DFT results

crystal & space group & functional & result \\
\hline
HfPd9Ga2 & P4/mmm & r2SCAN & CIELAB lightness L* 82; color coordinate a* -2; CIE 1976 b* coordinate -3; colour coordinate C* (CIELAB) 4 \\
NaW$_{7}$O$_{17}$(PO$_{4}$)$_{2}$ & P1 & r2SCAN+U & Bader volume averaged over Na sites 9.7 Å3; Bader volume averaged over W sites 9.1 Å3; Bader volume averaged over P sites 2.8 Å3; Bader volume averaged over O sites 15.0 Å3 \\
cesium indium fluoride Cs$_{3}$In$_{2}$F$_{9}$ & P$\bar{3}$m1 & r2SCAN & formation enthalpy -2.92 eV per atom \\
Mg-Ni compound Mg$_{2}$Ni$_{7}$ & C2/m & r2SCAN & relative change in magnetic moment per unit volumetric strain, (dM/M)/(dV/V) 1.12; bulk modulus 148 GPa \\